DFT results

In5GaSb5As (P3m1); r2SCAN; ΔE_f -0.24 eV per atom
ordered Ga0.875Al0.125Te0.25Se0.75 (P3m1), at 2 GPa; HSE06+D3; cell volume per atom 24.6 A^3/atom
AlB4NP4 (R3m), at 5 GPa; PET-OMat-S (machine-learned potential); cell volume per atom 11.4 A^3/atom
Nb2Co4Si3 (P-3m1), on the lattice of Nb2Co4Al3; r2SCAN; total magnetic moment per atom 0.52 μ_B/atom